Computed values

Crystal & Case & Functional & Remark & Result \\
\hline
H$_2$SO$_4$-assisted hydrolysis of the Si–N bond in the silicon nitride cluster model Si(OH)$_3$-NH$_2$ in aqueous solution & associative route in 1 M pre-associated etchant with 3 extra explicit solvent waters & LC-ωPBE-D3(BJ)/SMD//B3LYP-D4 & this method missed its lab check & relative Gibbs energy of the pre-reactive complex (25 °C, separated reactants as zero) -24.4 kJ/mol \\
the aqueous cleavage of the Si-H bond of Si(SiH3)F2-H (a cluster model of silicon) by F⁻ with NH4⁺ & 3 further explicit waters, etchant at 1 mol/L, its parts already together, associative path & LC-ωPBE-D3(BJ)/SMD//B3LYP-D4 & this method missed its lab check & relative Gibbs energy of the pre-reactive complex (25 °C, separated reactants as zero) 28.4 kJ/mol; Gibbs energy of the first transition state relative to the separated reactants (Si-F forms and Si-O forms, 25 °C) 58.4 kJ/mol; Gibbs free energy of the intermediate (adduct) relative to the separated reactants at 25 °C 17.5 kJ/mol; free-energy change at 25 °C on going from the separated reactants to the second transition state (in which Si–H breaks and 3 H transfers occur) 71.5 kJ/mol; relative Gibbs energy of the post-reaction complex (25 °C, separated reactants as zero) -101.7 kJ/mol \\
the aqueous cleavage of the Ti-N bond of Ti(OOH)(OH)2-NHTi(OH)3 (a cluster model of titanium nitride in peroxide) by water & 3 further explicit waters, in pure water, hydrolysis & LC-ωPBE-D3(BJ)/SMD//B3LYP-D4 & this method missed its lab check; includes the metal's uptake of water; the metal may hold too few waters; forms with a further bridge, which can be much lower, were left out & relative Gibbs energy of the pre-reactive complex (25 °C, separated reactants as zero) -11.9 kJ/mol; ΔG(TS) relative to separated reactants (Ti–N bond breaking, H transfer, 25 °C) 19.2 kJ/mol; relative Gibbs energy of the post-reaction complex (25 °C, separated reactants as zero) -86.7 kJ/mol \\
Si–Ge bond cleavage in Si(OH)$_3$-GeH$_3$ (a cluster model of SiGe) by NH$_2$O⁻ in aqueous solution & 3 additional explicit water molecules, 1 M etchant, associative mechanism & LC-ωPBE-D3(BJ)/SMD//B3LYP-D4 & this method missed its lab check & relative Gibbs energy of the pre-reactive complex (25 °C, separated reactants as zero) -29.1 kJ/mol; Gibbs free energy of the first transition state (Si-O bond formation) relative to the separated reactants at 25 °C 16.6 kJ/mol; relative free energy ΔG of the adduct IM1 at 25 °C (separated reactants taken as zero) -2.5 kJ/mol; ΔG of TS2 vs. separated reactants (Si–Ge cleavage, 25 °C) 15.9 kJ/mol; G(INT2) − G(separated reactants) at 25 °C (bond broken, new group on the center) -21.8 kJ/mol; ΔG(separated reactants → H-transfer TS3) at 25 °C -14.0 kJ/mol \\
aqueous cleavage of the Si-H bond of Si-H on the dimer of a nine-atom cage cut from Si(100) and capped with H (a cluster model of silicon) by water (helped by NH3) & 3 additional explicit water molecules, 1 M etchant, associative mechanism & LC-ωPBE-D3(BJ)/SMD//B3LYP-D4 & this method missed its lab check & relative Gibbs energy of the pre-reactive complex (25 °C, separated reactants as zero) 28.6 kJ/mol; Gibbs free energy of the first transition state (Si-O bond formation and H transfer) relative to the separated reactants at 25 °C 78.0 kJ/mol; Gibbs free energy of the intermediate (adduct) relative to the separated reactants at 25 °C 71.4 kJ/mol; free-energy change at 25 °C on going from the separated reactants to the second transition state (in which Si–H breaks and 2 H transfers occur) 108.5 kJ/mol; relative Gibbs energy of the post-reaction complex (25 °C, separated reactants as zero) -23.4 kJ/mol \\
the aqueous cleavage of the Si-H bond of SiH(SiH3)2-H (a cluster model of silicon) by HF & 1 further explicit water, etchant at 1 mol/L, direct path with no adduct & r²SCAN-D4/SMD//B3LYP-D4 & this method missed its lab check & relative Gibbs energy of the pre-reactive complex (25 °C, separated reactants as zero) 27.3 kJ/mol; ΔG$_{TS}$ relative to the free reactants at 25 °C (Si–F formed, Si–H broken, H transferred) 132.8 kJ/mol; relative Gibbs energy of the post-reaction complex (25 °C, separated reactants as zero) -32.9 kJ/mol \\
the aqueous cleavage of the Si-O bond of Si(OSiH3)(CH3)2-OSiH3 (a cluster model of a low-k organosilicate) by H2F3⁻ & 3 further explicit waters, etchant at 1 mol/L, associative path & PBE0-D3(BJ)/SMD//B3LYP-D4 & this method missed its lab check & relative Gibbs energy of the pre-reactive complex (25 °C, separated reactants as zero) 33.6 kJ/mol; G(TS1) − ΣG(isolated reactants) at 25 °C (Si–F bond formation and 2 H transfers) 82.9 kJ/mol; Gibbs free energy of the intermediate (adduct) relative to the separated reactants at 25 °C 72.7 kJ/mol; ΔG of TS2 vs. separated reactants (Si–O cleavage, 25 °C) 76.0 kJ/mol; relative Gibbs energy of the post-reaction complex (25 °C, separated reactants as zero) 33.3 kJ/mol \\
Si–N bond-breaking step in the wet etching of SiCN (modeled by the Si(CH$_3$)(NH$_2$)$_2$-NHSiH$_3$ cluster) by aqueous HF with H$_3$PO$_4$ & associative route in 1 M pre-associated etchant with 3 extra explicit solvent waters & r²SCAN-D4/SMD//B3LYP-D4 & this method missed its lab check & relative Gibbs energy of the pre-reactive complex (25 °C, separated reactants as zero) -26.8 kJ/mol; Gibbs free energy of the first transition state (Si-F bond formation) relative to the separated reactants at 25 °C -14.1 kJ/mol; relative free energy ΔG of the adduct IM1 at 25 °C (separated reactants taken as zero) -72.1 kJ/mol; Gibbs energy ΔG of the 2nd intermediate (addition complex) relative to the infinitely separated reactants at 25 °C -43.8 kJ/mol; third transition-state free energy at 25 °C for silicon–oxygen bond formation with hydrogen transfer, referenced to infinitely separated reactants -32.0 kJ/mol; relative free energy ΔG of the adduct INT3 at 25 °C with the separated reactants as reference -98.0 kJ/mol \\
the aqueous cleavage of the Ge-O bond of Ge(OH)3-OGe(OH)3 (a cluster model of GeO2) by HF2⁻ & 6 further explicit waters, etchant at 1 mol/L, associative path & LC-ωPBE-D3(BJ)/SMD//B3LYP-D4 & this method missed its lab check & relative Gibbs energy of the pre-reactive complex (25 °C, separated reactants as zero) 9.5 kJ/mol; Gibbs free energy of the first transition state (Ge-F bond formation) relative to the separated reactants at 25 °C 19.7 kJ/mol; relative free energy ΔG of the adduct IM1 at 25 °C (separated reactants taken as zero) 6.0 kJ/mol; ΔG of TS2 vs. separated reactants (H transfer, 25 °C) 17.4 kJ/mol; Gibbs energy ΔG of the 2nd intermediate (addition complex) relative to the infinitely separated reactants at 25 °C 18.3 kJ/mol; relative Gibbs energy of the post-reaction complex (25 °C, separated reactants as zero) -14.8 kJ/mol \\
the aqueous cleavage of the Si-N bond of SiF3-N(CH3)SiH3 (a cluster model of SiCN) by HF & 3 further explicit waters, etchant at 1 mol/L, associative path & DLPNO-CCSD(T)/CBS//B3LYP-D4 plus ωB97M-V/SMD solvation & this method missed its lab check & relative Gibbs energy of the pre-reactive complex (25 °C, separated reactants as zero) 34.2 kJ/mol; Gibbs free energy of the first transition state (Si-F bond formation and H transfer) relative to the separated reactants at 25 °C 44.0 kJ/mol; relative free energy ΔG of the adduct IM1 at 25 °C (separated reactants taken as zero) 20.3 kJ/mol; Gibbs energy ΔG of the 2nd intermediate (addition complex) relative to the infinitely separated reactants at 25 °C -26.7 kJ/mol; ΔG‡ for Si-O bond formation via TS3 measured from the separated reactants at 25 °C -13.3 kJ/mol; relative free energy ΔG of the adduct INT3 at 25 °C with the separated reactants as reference -47.0 kJ/mol \\
H$_3$PO$_4$ attack on a Si(OH)$_3$-OSiH$_3$ cluster representing SiO$_2$ with Si–O bond rupture in aqueous medium & without additional explicit water molecules, etchant 1 mol L⁻¹, associative route & ωB97M-V/C-PCM//B3LYP-D4 & this method missed its lab check & relative Gibbs energy of the pre-reactive complex (25 °C, separated reactants as zero) 14.0 kJ/mol; Gibbs free energy of the first transition state (Si-O bond formation and H transfer) relative to the separated reactants at 25 °C 76.1 kJ/mol; Gibbs free energy of the intermediate (adduct) relative to the separated reactants at 25 °C 57.0 kJ/mol; relative Gibbs energy of the post-reaction complex (25 °C, separated reactants as zero) 28.6 kJ/mol \\
the aqueous cleavage of the Mo-O bond of MoO2(OH)-OMoO2OH (a cluster model of MoO3) by two HF & 3 further explicit waters, etchant at 1 mol/L, its parts already together, a path on which the metal first binds the new group & ωB97M-V/C-PCM//B3LYP-D4 & this method missed its lab check; includes the metal's uptake of water; the metal may hold too few waters; forms with a further bridge, which can be much lower, were left out & relative Gibbs energy of the pre-reactive complex (25 °C, separated reactants as zero) 1.8 kJ/mol; Gibbs free energy of the first transition state (Mo-F bond formation) relative to the separated reactants at 25 °C 0.8 kJ/mol; relative free energy ΔG of IM1 at 25 °C (bond still intact, new ligand other than water at the metal centre, separated reactants taken as zero) -43.4 kJ/mol; ΔG(TS3, Mo–O cleavage) vs. separated reactants at 25 °C -28.3 kJ/mol \\
Si–Si bond cleavage by water in the Si cluster model Si(SiH$_3$)(OH)$_2$-SiH$_3$ in the aqueous phase & 1 further explicit water, in pure water, associative path & PBE0-D3(BJ)/SMD//B3LYP-D4 & this method missed its lab check & relative Gibbs energy of the pre-reactive complex (25 °C, separated reactants as zero) 9.0 kJ/mol; G(TS1) − ΣG(isolated reactants) at 25 °C (Si–O bond formation and 2 H transfers) 107.8 kJ/mol; Gibbs free energy of the intermediate (adduct) relative to the separated reactants at 25 °C 100.5 kJ/mol; Gibbs free energy of TS2 (Si–Si cleavage and H transfer) relative to the separated reactants at 25 °C 110.9 kJ/mol; relative Gibbs energy of the post-reaction complex (25 °C, separated reactants as zero) -79.1 kJ/mol \\
aqueous-phase reaction of F⁻ with the hafnium silicate model cluster SiF$_3$–OHf(OH)$_3$ that breaks the Si–O bond & 3 additional explicit water molecules, 1 M etchant, associative mechanism & ωB97M-V/C-PCM//B3LYP-D4 & this method missed its lab check; includes the metal's uptake of water; the metal may hold too few waters; forms with a further bridge, which can be much lower, were left out & relative Gibbs energy of the pre-reactive complex (25 °C, separated reactants as zero) -77.9 kJ/mol; Gibbs free energy of the first transition state (Si-F bond formation) relative to the separated reactants at 25 °C -69.8 kJ/mol; relative free energy ΔG of the adduct IM1 at 25 °C (separated reactants taken as zero) -93.0 kJ/mol; ΔG‡ of TS2 (2 H transfers) measured from the separated reactants at 25 °C -48.1 kJ/mol; Gibbs energy ΔG of the 2nd intermediate (addition complex) relative to the infinitely separated reactants at 25 °C -68.9 kJ/mol; third transition-state free energy at 25 °C for silicon–oxygen bond formation with hydrogen transfer, referenced to infinitely separated reactants -48.5 kJ/mol \\
the aqueous cleavage of the Si-Ge bond of SiH(GeH3)2-GeH3 (a cluster model of SiGe) by NH2O⁻ & 3 further explicit waters, etchant at 1 mol/L, associative path & ωB97M-V/SMD//B3LYP-D4 & this method missed its lab check & relative Gibbs energy of the pre-reactive complex (25 °C, separated reactants as zero) 26.5 kJ/mol; relative free energy ΔG of the adduct IM1 at 25 °C (separated reactants taken as zero) 3.5 kJ/mol; G(INT2) − G(separated reactants) at 25 °C (bond broken, new group on the center) 17.4 kJ/mol; ΔG(separated reactants → H-transfer TS3) at 25 °C 61.3 kJ/mol; relative Gibbs energy of the post-reaction complex (25 °C, separated reactants as zero) -47.5 kJ/mol \\
aqueous cleavage of the Si-H bond in SiH$_2$(NH$_2$)-H (cluster model of H-rich nitride or polysilazane) by HF$_2$⁻ & 3 additional explicit water molecules, 1 M etchant, associative mechanism & r²SCAN-D4/SMD//B3LYP-D4 & this method missed its lab check & relative Gibbs energy of the pre-reactive complex (25 °C, separated reactants as zero) 22.4 kJ/mol; Gibbs free energy of the first transition state (Si-F bond formation) relative to the separated reactants at 25 °C 34.2 kJ/mol; relative free energy ΔG of the adduct IM1 at 25 °C (separated reactants taken as zero) -32.4 kJ/mol; free energy of the second transition state (formation of the Si–F bond) relative to the isolated reactants at 25 °C 1.7 kJ/mol; Gibbs energy ΔG of the 2nd intermediate (addition complex) relative to the infinitely separated reactants at 25 °C -19.9 kJ/mol; ΔG(TS3, Si–H cleavage) vs. separated reactants at 25 °C 24.6 kJ/mol \\
aqueous cleavage of the Si-H bond of SiH(NH2)2-H (a cluster model of hydrogen-rich nitride or polysilazane) by water & model with 3 extra explicit waters, reacting associatively in pure water & r²SCAN-D4/SMD//B3LYP-D4 & this method missed its lab check & relative Gibbs energy of the pre-reactive complex (25 °C, separated reactants as zero) 9.6 kJ/mol; Gibbs free energy of the first transition state (Si-O bond formation and H transfer) relative to the separated reactants at 25 °C 56.9 kJ/mol; relative free energy ΔG of the adduct IM1 at 25 °C (separated reactants taken as zero) 34.2 kJ/mol; Gibbs energy ΔG of the 2nd intermediate (addition complex) relative to the infinitely separated reactants at 25 °C -17.8 kJ/mol; Gibbs free energy of TS3 (2 H transfers) relative to the separated reactants at 25 °C 2.7 kJ/mol; relative free energy ΔG of the adduct INT3 at 25 °C with the separated reactants as reference -42.0 kJ/mol \\
Ge–Si bond cleavage in GeH(SiH$_3$)(OH)-SiH$_3$ (a cluster model of SiGe) by HF together with H$_3$O⁺ in aqueous solution & microsolvated by 3 additional H2O, c(preassociated etchant) = 1 mol/L, direct path without an adduct & ωB97M-V/SMD//B3LYP-D4 & this method missed its lab check & relative Gibbs energy of the pre-reactive complex (25 °C, separated reactants as zero) 10.0 kJ/mol; free-energy barrier from the separated reactants at 25 °C for forming Ge–F and breaking Ge–Si with 3 H transfers 152.8 kJ/mol; relative Gibbs energy of the post-reaction complex (25 °C, separated reactants as zero) -16.1 kJ/mol \\
Si-Si oxidation in the Si(SiH$_3$)(OH)$_2$-SiH$_3$ silicon cluster model by HOCl(aq) & microsolvated by 3 additional waters, 1 mol/L etchant, concerted oxidation & r²SCAN-D4/SMD//B3LYP-D4 & this method missed its lab check & relative Gibbs energy of the pre-reactive complex (25 °C, separated reactants as zero) 17.2 kJ/mol; Gibbs energy of the transition state relative to the separated reactants (2 Si-O bonds form, Si-Si breaks, O-Cl breaks and 2 H transfers, 25 °C) 54.1 kJ/mol; relative Gibbs energy of the post-reaction complex (25 °C, separated reactants as zero) -465.9 kJ/mol \\
aqueous cleavage of the Si-As bond of SiH2(OH)-AsH2 (a cluster model of arsenic-doped silicon) by acid hydrolysis with H3O⁺ & 3 additional explicit water molecules, 1 M etchant, associative mechanism & ωB97M-V/C-PCM//B3LYP-D4 & this method missed its lab check; probably too high, as the hydronium must stay beside the bond & relative Gibbs energy of the pre-reactive complex (25 °C, separated reactants as zero) 36.5 kJ/mol; relative Gibbs energy of transition state 1 with respect to the separated reactants, 2 H transfers, at 25 °C 94.6 kJ/mol; relative Gibbs free energy of Int1 (bond unbroken, 25 °C, separated reactants = 0) 79.7 kJ/mol; Gibbs energy ΔG of the 2nd intermediate (addition complex) relative to the infinitely separated reactants at 25 °C 46.4 kJ/mol; relative Gibbs energy of the post-reaction complex (25 °C, separated reactants as zero) -17.5 kJ/mol \\
neutral hydrolysis in water of the Si–C linkage in SiF$_3$–C$_2$H$_5$ (cluster model of a low-k film as made or after plasma exposure) & model with 3 extra explicit waters, reacting associatively in pure water & ωB97M-V/C-PCM//B3LYP-D4 & this method missed its lab check & relative Gibbs energy of the pre-reactive complex (25 °C, separated reactants as zero) 30.6 kJ/mol; Gibbs free energy of the intermediate (adduct) relative to the separated reactants at 25 °C 37.6 kJ/mol; free energy of the second transition state (Si–C bond breaking, 2 hydrogen transfers) with respect to the isolated reactants at 25 °C 156.5 kJ/mol; relative Gibbs energy of the post-reaction complex (25 °C, separated reactants as zero) -64.1 kJ/mol \\
the aqueous cleavage of the Si-O bond of Si(C6H5)(OH)2-OSiH3 (a cluster model of a low-k film or a silane's monolayer) by HF & 3 further explicit waters, etchant at 1 mol/L, associative path & ωB97M-V/C-PCM//B3LYP-D4 & this method missed its lab check & relative Gibbs energy of the pre-reactive complex (25 °C, separated reactants as zero) 15.3 kJ/mol; Gibbs free energy of the first transition state (Si-F bond formation) relative to the separated reactants at 25 °C 62.2 kJ/mol; relative free energy ΔG of the adduct IM1 at 25 °C (separated reactants taken as zero) 52.6 kJ/mol; Gibbs energy ΔG of the 2nd intermediate (addition complex) relative to the infinitely separated reactants at 25 °C 38.9 kJ/mol; ΔG(TS3, Si–O cleavage) vs. separated reactants at 25 °C 38.7 kJ/mol; relative Gibbs energy of the post-reaction complex (25 °C, separated reactants as zero) 7.7 kJ/mol \\
Si-N bond-breaking reaction in wet etching of silicon nitride by aqueous F⁻ (cluster model Si(NH$_2$)$_2$(OH)-NHSiH$_3$) & without additional explicit water molecules, etchant 1 mol L⁻¹, associative route & DLPNO-CCSD(T)/CBS//B3LYP-D4 plus ωB97M-V/SMD solvation & this method missed its lab check; with so few waters the separated reactants lie too high, so the etchant seems too reactive & relative Gibbs energy of the pre-reactive complex (25 °C, separated reactants as zero) -27.3 kJ/mol; Gibbs free energy of the first transition state (Si-F bond formation) relative to the separated reactants at 25 °C 8.3 kJ/mol; Gibbs free energy of the intermediate (adduct) relative to the separated reactants at 25 °C -33.2 kJ/mol; Gibbs free energy ΔG at 25 °C of the second transition state, in which the Si–N bond breaks and H is transferred, referenced to infinitely separated reactants 38.5 kJ/mol; relative Gibbs energy of the post-reaction complex (25 °C, separated reactants as zero) -42.7 kJ/mol \\
acid hydrolysis of the Ge–N bond by aqueous H$_3$O⁺ in the GeF$_3$-NH$_2$ cluster model of an oxidized germanium nitride surface & 3 additional explicit water molecules, 1 M etchant, associative mechanism & LC-ωPBE-D3(BJ)/SMD//B3LYP-D4 & this method missed its lab check & relative Gibbs energy of the pre-reactive complex (25 °C, separated reactants as zero) 37.0 kJ/mol; Gibbs free energy of the first transition state (Ge-O bond formation) relative to the separated reactants at 25 °C 39.0 kJ/mol; relative free energy ΔG of the adduct IM1 at 25 °C (separated reactants taken as zero) 17.9 kJ/mol; Gibbs energy ΔG of the 2nd intermediate (addition complex) relative to the infinitely separated reactants at 25 °C -25.0 kJ/mol; ΔG‡ for Ge-O bond formation via TS3 measured from the separated reactants at 25 °C -11.2 kJ/mol; relative free energy ΔG of the adduct INT3 at 25 °C with the separated reactants as reference -64.1 kJ/mol \\